{"compound": "Cs2PuO2Br4", "space_group": "P21/c", "method": "r²SCAN+U", "μ_0M_s [T]": 0.075}
{"compound": "FeNi₁₄Pd", "space_group": "Amm2", "method": "DFT-r2SCAN", "μ_0M_s [T]": 0.91, "Fermi-level spin polarization [%]": -73}
{"compound": "BaSrIrO₄", "space_group": "I4mm", "method": "DFT-r2SCAN", "μ_0M_s [T]": 0.11, "Fermi-level spin polarization [%]": -70}
{"compound": "Fe₄CoNi₇", "space_group": "P1̄", "method": "DFT-r2SCAN", "μ_0M_s [T]": 1.63, "Fermi-level spin polarization [%]": -55}
{"compound": "Rh2NiGa", "space_group": "Fm-3m", "method": "DFT-r2SCAN", "μ_0M_s [T]": 0.47, "Fermi-level spin polarization [%]": -82}
{"compound": "Ti₃Mn₂Fe", "space_group": "P4/mmm", "method": "DFT-r2SCAN", "μ_0M_s [T]": 0.29, "Fermi-level spin polarization [%]": -54}
{"compound": "Cr₃FeB₂", "space_group": "Fmm2", "method": "DFT-r2SCAN", "μ_0M_s [T]": 0.27, "Fermi-level spin polarization [%]": -29}
{"compound": "Ti₃Cu₅", "space_group": "Fmmm", "method": "DFT-r2SCAN", "μ_0M_s [T]": 0.23, "Fermi-level spin polarization [%]": 12}
{"compound": "MgTi₈O₁₆", "space_group": "P1", "method": "r²SCAN+U", "μ_0M_s [T]": 0.086}
{"compound": "Sc₂Ni₄GaGe₃", "space_group": "P4̄m2", "method": "DFT-r2SCAN", "μ_0M_s [T]": 0.063, "Fermi-level spin polarization [%]": -4}
{"compound": "LaCo₅Zn₇", "space_group": "Imm2", "method": "DFT-r2SCAN", "μ_0M_s [T]": 0.45, "Fermi-level spin polarization [%]": 9}
{"compound": "La₆AgTe₈", "space_group": "R3̄", "method": "r²SCAN+rVV10", "μ_0M_s [T]": 0.016, "Fermi-level spin polarization [%]": -9}